| Formula | Case | Method | Remark | Result |
|---|---|---|---|---|
| gas-phase dissociative electron attachment e⁻ + SnMe3(NH2) → SnMe3 + NH2⁻ | - | ωB97M-V//ωB97X-D3(BJ) | not checked against measurements | thermochemical threshold energy at 0 K 2.64 eV |
| isolated slab with 8 metal-atom layers built from bulk ferroelectric Pca21 HfO2 in the (011) orientation | slab at -3% equibiaxial strain, polar axis along [001], coverage of 1 OH⁻ (positive face) and 1 H⁺ (negative face) per 35 Å² | r2SCAN on r2SCAN+rVV10 geometries | not checked against measurements; it may have no barrier to the lower form; sensitive to the arrangement of H; only metastable | vacuum level at the polarization's positive face minus that at its negative face 0.69 eV |